DFT results

| Crystal | System | Theory | WBI(Si–B_leaving) | Central Si atomic charge (IAO) [e] | IAO atomic charge on the departing B atom [e] |
|---|---|---|---|---|---|
| first transition state in the aqueous cleavage of the Si-B bond of SiH2(OH)-BH3⁻ (a cluster model of boron-doped silicon) by HF with H3O⁺ | 3 further explicit waters, etchant at 1 mol/L, its parts already together, direct path with no adduct; at this point: H transfer | ωB97M-V/SMD//B3LYP-D4 | 0.97 | 0.98 | -0.59 |